## VAg2 in Immm
DFT-PBEsol results
remark: not the ground state; doubtful
density: 9.628 g/cm3
⟨dNN⟩: 2.682 angstrom
lattice parameter a: 2.682 angstrom
b lattice parameter: 4.157 angstrom
c-axis length: 8.251 angstrom
mean distance d_avg of the 12 nearest atoms from the Ag site: 2.793 angstrom

## hexagonal Sb3Te3O in P63/m, No. 176
DFT-r2SCAN results
density: 5.905 g/cm3
⟨dNN⟩: 2.500 angstrom
lattice parameter a: 8.844 angstrom
c-axis length: 6.344 angstrom
mean distance d_avg of the 6 nearest atoms from the Te site: 3.211 angstrom

## hexachlorobenzene (C6Cl6)
r2SCAN+D3(BJ) results
density: 2.088 g/cm3
⟨dNN⟩: 1.554 angstrom
lattice parameter a: 7.969 angstrom
b lattice parameter: 5.075 angstrom
c-axis length: 11.74 angstrom
∠(a, c) of the conventional cell: 107.5 °

## monoclinic ScSbSTe2 in Cm, No. 8
DFT-PBEsol results
density: 5.244 g/cm3
⟨dNN⟩: 2.710 angstrom
lattice parameter a: 18.45 angstrom
b lattice parameter: 3.931 angstrom
c-axis length: 7.940 angstrom
∠(a, c) of the conventional cell: 93.20 °